## In6P2AsSb3 (space group Pm), neutral missing antimony atom (site 3 of 3), 24-atom cell, from the pure elements
LDA results
remark: doubtful: it includes the strain energy of another functional's geometry
formation enthalpy: 2.2 eV

## Co3PtAl4 (space group P4/mmm)
rev-vdW-DF2 results
density of states within about 0.4 eV of the Fermi energy: 0.486 states/eV per atom

## W6CoNi3Al6 (space group P-6)
SOGGA results
remark: doubtful: it includes the strain energy of another functional's geometry
ΔE_mix vs. P-62m W3Co2Al3 and P-62m W3Ni2Al3: 2.095 meV/atom

## LiTaCoAl (space group F-43m)
HSE results
cell length a: 5.880 Å
mass density: 8.947 g/cm³
mean nearest-neighbour (NN) spacing: 2.546 Å
avg. distance from Ta to its 8 NNs: 2.546 Å

## V3Rh2Pt3 (space group Pm)
r²SCAN results
mass density: 14.03 g/cm³
mean nearest-neighbour (NN) spacing: 2.649 Å
cell length a: 5.404 Å
cell length b: 4.359 Å
cell parameter along the c axis: 5.458 Å
lattice angle β of the conventional cell: 119.7 deg

## In3Ga5P5As3 (space group Pmm2), neutral As vacancy (next to 2 Ga and 2 In), 32-atom cell, from the pure elements
r²SCAN results
formation enthalpy: 2.5 eV

## Ta2W2O11 (space group R-3m), hafnium on the tantalum site, 1 in 4
r2SCAN+rVV10 results
total spin magnetic moment of the cell: 1 μB
maximum site-projected spin moment: 0.267 μB

## Cd3HgS2Se2 (space group R3m), (11-20)-oriented surface, 6.3 Å film
LDA results
remark: doubtful: it includes the strain energy of another functional's geometry
specific surface energy: 0.4 J/m^2

## Sc5Sb4Te (space group I4/m), (001)-oriented surface, 5.8 Å film
r²SCAN results
specific surface energy: 0.5 J/m^2

## CoPdPt2Cu10 (space group Pm)
GGA-PBEsol results
mass density: 11.53 g/cm³
mean nearest-neighbour (NN) spacing: 2.519 Å
cell length a: 4.521 Å
cell length b: 2.612 Å
cell parameter along the c axis: 14.61 Å
lattice angle β of the conventional cell: 95.93 deg

## GaAl7As4Sb4 (space group R3m), neutral gallium antisite on the antimony site (site 1 of 4), 48-atom cell
LDA results
calculated gap between the highest occupied and lowest unoccupied levels: 0.000 eV

## Zr2MoN3 (space group C2/m)
GGA-PBEsol results
min. optical phonon freq. at Γ (imag. as negative): 169.8 cm^-1

## Ta2NbW2Mo4 (space group C2/m)
GGA-PBEsol results
formation energy: -0.1 eV/atom

## Ta10Nb3 (space group P-1), (010)-oriented surface, 10.8 Å film
GGA-PBEsol results
work function Φ: 4.0 eV

## Ti3SiGe5 (space group C2)
r²SCAN results
volume: 15 Å^3/atom

## PdAu2Sn6, (100)-oriented film, about 10 Å thick (on the ordered crystal's own axes)
r²SCAN results
remark: doubtful
density of states within about 0.2 eV of the Fermi energy: 0.470 states/eV per atom

## BaCaScTaO6 (space group F-43m)
LDA (VWN) results
electron band mass: 0.55 m₀

## Ba2Mg3AlGe4 (space group P-4m2)
HSE results
formation energy: -0.5 eV/atom

## Ta4TiVO12 (space group Cm)
r²SCAN results
mass density: 8.097 g/cm³
mean nearest-neighbour (NN) spacing: 1.967 Å
cell length a: 9.095 Å
cell length b: 6.748 Å
cell parameter along the c axis: 7.391 Å
lattice angle β of the conventional cell: 113.5 deg

## Ti4GaGe7 (space group C2), silicon on the germanium site (site 1 of 5), 1 in 28
r2SCAN+rVV10+SOC results
density of states within about 0.4 eV of the Fermi energy: 0.270 states/eV per atom

## BaMn2Bi2 (space group I4/mmm)
PBEsol+DMFT results
remark: not the ground state
calculated energy band gap: 0.0 eV

## Y2PtZn5 (space group P21/m), neutral Pt-on-Zn antisite (9-fold site), 32-atom cell, from the pure elements
HSE results
remark: doubtful: it includes the strain energy of another functional's geometry
formation enthalpy: -1.2 eV

## gallium(II) sulfide (space group R-3m), mercury on the gallium site, 1 in 14
LDA results
remark: doubtful: it includes the strain energy of another functional's geometry
substitution energy: 1.5 eV

## alpha-PbO2-type germanium dioxide
DD-r2SCANH results
E_onset (α = 10 μm⁻¹): 6.891 eV
spectral reflectance at 589 nm: 9.205 %
refractive index at 589 nm: 1.871
extinction coefficient k at 589 nm: 0.000
refractive index at 193 nm: 2.080
extinction coefficient k at 193 nm: 0.129
measured: GeO2 (amorphous): refractive index = 1.62

## Sc2O2ClBr, selenium on the bromine site in a sheet, 1 in 4
HSE results
remark: doubtful
E_vac − E_VBM: 7.5 eV

## Ta5Cr (space group C2/m)
MACE-MPA-0 (machine-learned potential) results
polycrystalline shear modulus in the Voigt-Reuss-Hill approximation: 59.09 GPa
E_Hill: 162.8 GPa
Poisson's ratio ν_H in the Hill approximation: 0.377
longitudinal wave speed c_L in a polycrystal: 4.395 km s⁻¹
transverse sound velocity v_t of the polycrystalline aggregate: 1.951 km s⁻¹
Debye temperature Θ_D from the average sound velocity: 254.6 K

## Cu2NiSnO4 (space group P2/m), cobalt on the copper site (site 2 of 2), 25% Co
GGA-PBEsol results
total spin magnetic moment of the cell: 6.016 μB
maximum site-projected spin moment: 1.842 μB

## Fr3IrF6 (space group Fm-3m), (110)-oriented surface, 6.8 Å film
HSE results
remark: doubtful: the cells may differ in a second way, such as a distortion that only some of them made, so their differences needn't come from the stated change
E_vac − E_VBM: 4.3 eV

## ScCoFeGe2 (space group I-4m2)
r²SCAN results
compression modulus: 150 GPa

## Y4RuIr2 (space group R-3m), (0001) surface, 15.5 Å film
r²SCAN results
density of states within about 0.2 eV of the Fermi energy: 0.533 states/eV per atom

## Ba2WO5 (space group Pnma), gold on the tungsten site, 1 in 4
r²SCAN results
cell length a: 7.432 Å
cell length b: 5.723 Å
cell parameter along the c axis: 11.54 Å
doped-site bond distance d_avg, averaged over the 6 nearest neighbours: 1.997 Å
ΔV/V (per-atom volumes): -0.021 %

## SrFeO6I (space group P312), tellurium on the iodine site, 1 in 6
GGA-PBEsol results
remark: not the ground state
total spin magnetic moment of the cell: 25 μB
maximum site-projected spin moment: 3.866 μB